An ordered monolayer of the phosphonic acid C6H2F5O3P (R-PO(OH)2 → RPO3H* + ½ H2, R = pentafluorophenyl) on bare Ru(0001) (2.65 molecules per nm², 1 per cell) was studied in BEEF-vdW on rev-vdW-DF2 geometries (remark: this kind of calculation missed its lab check; such changes were mostly too negative), where its overlayer-induced change in work function ΔW equals -0.55 eV.

Within optB88-vdW on rev-vdW-DF2 geometries, an ordered monolayer of the aminosilane C8H21NSi (O-H* + R-SiMe2(NMe2) → O-SiMe2R* + HNMe2, R = butyl) on monoclinic HfO2(001) hydroxylated to 7.6 bridging OH nm⁻² (coverage 2.53 molecules nm⁻², 2 per surface cell) (remark: this kind of calculation missed its lab check; such changes were mostly too negative) is found to have a ΔWF upon coating (vacuum-level offset, band bending not included) of -0.31 eV.